First-principles data

Compound	Case	Theory	Remark	Result
polar Pca2₁ HfO₂ containing Ni on 3.12% of cation sites together with compensating O-site vacancies on 1.56% of O sites	all stresses relaxed to zero, one SQS model Hf₃₁NiO₆₃, homogeneous (not domain-wall) switching with polar and spacer layers swapped	LDA	not checked against measurements; another path to the same state is lower	transition-state energy for polarization switching, relative to the initial polar state 139.3 meV per formula unit
polar orthorhombic (Pca21) HfO₂ with In on 3.12% of the cation sites and Ta on 3.12% of the cation sites	fully relaxed, one Hf₃₀InTaO₆₄ SQS, lowest unconstrained polarization switching pathway found for 32 f.u.	HSE06 on r²SCAN+rVV10 geometries	not checked against measurements	transition-state energy for polarization switching, relative to the initial polar state 69.1 meV per formula unit
(Ca, Zr)-codoped w-Al₀.₇₅Sc₀.₂₅N with Ca on 2.08% and Zr on 2.08% of cation sites	fully relaxed, one Al₃₄Sc₁₂ZrCaN₄₈ SQS, lowest unconstrained polarization switching pathway found for 48 f.u.	LDA	not checked against measurements	transition-state energy for polarization switching, relative to the initial polar state 70.4 meV per formula unit
polar Pca2₁ Hf₀.₅Zr₀.₅O₂ containing La on 6.25% of cation sites together with compensating O-site vacancies on 1.56% of O sites	ε = -1% (biaxial), (001) film, Hf₁₅Zr₁₅La₂O₆₃ SQS supercell, uniform P reversal, oxygen moving across the cation planes via a Pbcm structure	LDA	not checked against measurements	transition-state energy for polarization switching, relative to the initial polar state 136.8 meV per formula unit; relative energy of the reversed state (initial state = 0, dopants not redistributed) 4.0 meV per formula unit; half the switched polarization along c 65.6 μC/cm²
wurtzite Al₀.₆₇Sc₀.₃₃N with 8.33% La on the cation sublattice	(0001) film, 0% biaxial strain, one Al₂₈Sc₁₆La₄N₄₈ SQS, lowest-barrier unconstrained switching path found, 48 f.u.	r2SCAN	not checked against measurements	transition-state energy for polarization switching, relative to the initial polar state 57.0 meV per formula unit
polar orthorhombic (Pca21) HfO2	(011) film at +3% biaxial strain, uniform polarization reversal with the polar and spacer layers swapping roles	r2SCAN	not checked against measurements	transition-state energy for polarization switching, relative to the initial polar state 26.0 meV per formula unit; half the switched polarization along c 40.3 μC/cm²
polar orthorhombic (Pca21) HfO2 with Nd on 6.25% of the cation sites and compensating vacancies on 1.56% of the O sites	stress-free, one quasi-random Hf30Nd2O63 cell, uniform polarization reversal with oxygen crossing the cation planes, through Pbcm	PBEsol	not checked against measurements	transition-state energy for polarization switching, relative to the initial polar state 154.9 meV per formula unit; relative energy of the reversed state (initial state = 0, dopants not redistributed) 4.4 meV per formula unit; half the switched polarization along c 66.7 μC/cm²
wurtzite AlN with 8.33% Gd on the cation sublattice	ε = -3% (biaxial), (0001) film, Al₄₄Gd₄N₄₈ SQS supercell, collective wurtzite-to-wurtzite inversion via the layered-hexagonal geometry	LDA	not checked against measurements	transition-state energy for polarization switching, relative to the initial polar state 639.0 meV per formula unit; relative energy of the reversed state (initial state = 0, dopants not redistributed) 0.7 meV per formula unit
wurtzite Al0.75Sc0.25N with Ti on 12.5% of the cation sites and compensating vacancies on 4.17% of the cation sites	stress-free, one quasi-random Al28Sc12Ti6N48 cell, uniform polarization reversal through the layered hexagonal structure	HSE06 on r²SCAN+rVV10 geometries	not checked against measurements	transition-state energy for polarization switching, relative to the initial polar state 43.3 meV per formula unit
wurtzite AlN with 33.3% Y on the cation sublattice	fully relaxed, one Al₃₂Y₁₆N₄₈ SQS, lowest unconstrained polarization switching pathway found for 48 f.u.	PBEsol	not checked against measurements	transition-state energy for polarization switching, relative to the initial polar state 29.4 meV per formula unit
polar Pca2₁ Hf₀.₅Zr₀.₅O₂ containing Gd on 6.25% of cation sites together with compensating O-site vacancies on 1.56% of O sites	(111)-oriented film at +1% epitaxial strain, biaxial, one Hf₁₅Zr₁₅Gd₂O₆₃ special quasirandom structure, uniform switching in which polar layers become spacers and vice versa	r²SCAN+rVV10	not checked against measurements	transition-state energy for polarization switching, relative to the initial polar state 40.7 meV per formula unit; relative energy of the reversed state (initial state = 0, dopants not redistributed) 15.8 meV per formula unit; half the switched polarization along c 45.7 μC/cm²; Ps (⊥ film plane) 26.3 μC/cm²
polar Pca2₁ HfO₂ containing Sr on 3.12% of cation sites together with compensating O-site vacancies on 1.56% of O sites	(111) film, +3% biaxial strain, one Hf₃₁SrO₆₃ SQS, lowest-barrier unconstrained switching path found, 32 f.u.	PBEsol	not checked against measurements; the path passes a structure below both polar states	transition-state energy for polarization switching, relative to the initial polar state 13.3 meV per formula unit
polar Pca2₁ Hf₀.₅Zr₀.₅O₂ containing Sc on 12.5% of cation sites together with compensating O-site vacancies on 3.12% of O sites	fully relaxed, one Hf₁₄Zr₁₄Sc₄O₆₂ SQS, lowest unconstrained polarization switching pathway found for 32 f.u.	HSE06 on r²SCAN+rVV10 geometries	not checked against measurements	transition-state energy for polarization switching, relative to the initial polar state 21.0 meV per formula unit
wurtzite AlN with Mg on 4.17% of the cation sites and V on 2.08% of the cation sites	stress-free, one quasi-random Al45Mg2VN48 cell, lowest unconstrained path found for polarization reversal in 48 formula units	LDA	not checked against measurements	transition-state energy for polarization switching, relative to the initial polar state 89.1 meV per formula unit
Pca2_1 Hf₀.₅Zr₀.₅O₂:(Al,Ce) with 6.25% Al and 3.12% Ce on the cation sublattice and 1.56% charge-compensating V_O on the O sublattice	all stresses relaxed to zero, one SQS model Zr₁₅Hf₁₄Al₂CeO₆₃, homogeneous (not domain-wall) switching with polar and spacer layers swapped	HSE06 on r²SCAN+rVV10 geometries	not checked against measurements	transition-state energy for polarization switching, relative to the initial polar state 41.0 meV per formula unit
Zr-doped Pca21 HfO₂, 75% of cation sites, with (010)-layered dopants occupying adjacent cation planes in sequence	zero stress, Zr₂₄Hf₈O₆₄ supercell, lowest-energy unconstrained polarization switching path found for 32 formula units	LDA	not checked against measurements	transition-state energy for polarization switching, relative to the initial polar state 42.3 meV per formula unit
(Mg, Ti)-codoped w-AlN with Mg on 8.33% and Ti on 8.33% of cation sites	ε = -3% (biaxial), (0001) film, Al₄₀Mg₄Ti₄N₄₈ SQS supercell, collective wurtzite-to-wurtzite inversion via the layered-hexagonal geometry	r²SCAN+rVV10	not checked against measurements	transition-state energy for polarization switching, relative to the initial polar state 567.2 meV per formula unit; relative energy of the reversed state (initial state = 0, dopants not redistributed) 5.8 meV per formula unit; half the switched polarization along c 144.6 μC/cm²
polar Pca2₁ ZrO₂ containing Mg on 6.25% of cation sites together with compensating O-site vacancies on 3.12% of O sites	fully relaxed, one Zr₃₀Mg₂O₆₂ SQS, lowest unconstrained polarization switching pathway found for 32 f.u.	HSE06 on r²SCAN+rVV10 geometries	not checked against measurements	transition-state energy for polarization switching, relative to the initial polar state 11.0 meV per formula unit
layered La-doped Pca2₁ ZrO₂, La on 12.5% of cation sites filling adjacent cation planes ⊥ b in turn, with compensating vacancies on 3.12% of O sites	Zr₂₈La₄O₆₂ simulation cell under stress-free conditions, homogeneous 180° switching with the roles of the ferroelectric and spacer layers reversed	LDA	not checked against measurements	transition-state energy for polarization switching, relative to the initial polar state 35.8 meV per formula unit; relative energy of the reversed state (initial state = 0, dopants not redistributed) 33.2 meV per formula unit; half the switched polarization along c 38.7 μC/cm²
polar orthorhombic Pca21 phase of HfO₂ in which aluminum replaces 6.25% of the cations, filling consecutive cation planes normal to c one at a time, and 1.56% of the oxygen atoms are removed for charge balance	unstressed, Hf₃₀Al₂O₆₃ simulation cell, uniform polarization switching through a tetragonal intermediate structure	LDA	not checked against measurements; the tetragonal structure is distorted	transition-state energy for polarization switching, relative to the initial polar state 72.8 meV per formula unit; relative energy of the reversed state (initial state = 0, dopants not redistributed) 42.7 meV per formula unit; half the switched polarization along c 51.0 μC/cm²
wurtzite Al₀.₇₅Sc₀.₂₅N with 4.17% La on the cation sublattice	fully relaxed, one Al₃₄Sc₁₂La₂N₄₈ SQS, lowest unconstrained polarization switching pathway found for 48 f.u.	LDA	not checked against measurements	transition-state energy for polarization switching, relative to the initial polar state 71.2 meV per formula unit
polar orthorhombic (Pca21) HfO₂ with Ce on 18.8% of the cation sites	all stresses relaxed to zero, one SQS model Hf₂₆Ce₆O₆₄, homogeneous (not domain-wall) switching with polar and spacer layers swapped	r²SCAN+rVV10	not checked against measurements; another path to the same state is lower	transition-state energy for polarization switching, relative to the initial polar state 75.4 meV per formula unit
polar Pca2₁ Hf₀.₅Zr₀.₅O₂ containing Dy on 6.25% of cation sites together with compensating O-site vacancies on 1.56% of O sites	fully relaxed, one Hf₁₅Zr₁₅Dy₂O₆₃ SQS, lowest unconstrained polarization switching pathway found for 32 f.u.	LDA	not checked against measurements	transition-state energy for polarization switching, relative to the initial polar state 34.4 meV per formula unit
wurtzite AlN with 16.7% Gd on the cation sublattice	(0001) film, +2% biaxial strain, one Al₄₀Gd₈N₄₈ SQS, lowest-barrier unconstrained switching path found, 48 f.u.	PBEsol	not checked against measurements	transition-state energy for polarization switching, relative to the initial polar state 56.9 meV per formula unit
wurtzite Al₀.₇₅Sc₀.₂₅N with 8.33% B on the cation sublattice	(0001) film, -2% biaxial strain, one Al₃₂Sc₁₂B₄N₄₈ SQS, lowest-barrier unconstrained switching path found, 48 f.u.	LDA	not checked against measurements	transition-state energy for polarization switching, relative to the initial polar state 48.4 meV per formula unit
polar Pca2₁ ZrO₂ containing Ga on 12.5% of cation sites together with compensating O-site vacancies on 3.12% of O sites	0 GPa, one Zr₂₈Ga₄O₆₂ quasirandom supercell, spatially uniform +P to −P switching, cross-plane oxygen motion through Pbcm	HSE06 on r²SCAN+rVV10 geometries	not checked against measurements; the polar phase is strongly distorted; includes an atom's hop to another site	transition-state energy for polarization switching, relative to the initial polar state 169.4 meV per formula unit
polar orthorhombic (space group No. 29) ZrO₂ with Si on 3.12% of cation sites and uncompensated V_O on 3.12% of the O sublattice	all stresses relaxed to zero, one SQS model Zr₃₁SiO₆₂, homogeneous (not domain-wall) switching with polar and spacer layers swapped	LDA	not checked against measurements	transition-state energy for polarization switching, relative to the initial polar state 46.5 meV per formula unit; relative energy of the reversed state (initial state = 0, dopants not redistributed) 38.1 meV per formula unit; half the switched polarization along c 52.4 μC/cm²
polar orthorhombic (Pca21) ZrO₂ with Y on 6.25% of the cation sites and Ta on 6.25% of the cation sites	(001)-oriented film at 0% epitaxial strain, biaxial, one Zr₂₈Y₂Ta₂O₆₄ special quasirandom structure, uniform switching in which polar layers become spacers and vice versa	r2SCAN	not checked against measurements	transition-state energy for polarization switching, relative to the initial polar state 34.4 meV per formula unit; relative energy of the reversed state (initial state = 0, dopants not redistributed) -2.0 meV per formula unit; half the switched polarization along c 50.9 μC/cm²
w-AlN:Sc with Sc at 50% of cation sites, located in every other (0001) cation plane	free of stress, Al₂₄Sc₂₄N₄₈ per cell, coherent 180° polarization switching through the hexagonal layered form	HSE06 on r²SCAN+rVV10 geometries	not checked against measurements	transition-state energy for polarization switching, relative to the initial polar state 66.5 meV per formula unit
wurtzite GaN with 4.17% In on the cation sublattice	fully relaxed, one Ga₄₆In₂N₄₈ SQS, lowest unconstrained polarization switching pathway found for 48 f.u.	PBEsol	not checked against measurements	transition-state energy for polarization switching, relative to the initial polar state 111.7 meV per formula unit
polar orthorhombic (Pca21) HfO2 with Y on 12.5% of the cation sites and compensating vacancies on 3.12% of the O sites, with the dopants filling adjacent cation planes in turn, normal to the polar phase's a axis	stress-free, Hf28Y4O62 cell, lowest unconstrained path found for polarization reversal in 32 formula units	r²SCAN+rVV10	not checked against measurements	transition-state energy for polarization switching, relative to the initial polar state 46.8 meV per formula unit
ferroelectric orthorhombic (Pca2_1) ZrO₂ with 6.25% uncompensated oxygen vacancies (per O site)	unstressed, Zr₃₂O₆₀ simulation cell, uniform polarization switching through a tetragonal intermediate structure	HSE06 on r²SCAN+rVV10 geometries	not checked against measurements; probably an upper bound	transition-state energy for polarization switching, relative to the initial polar state 39.0 meV per formula unit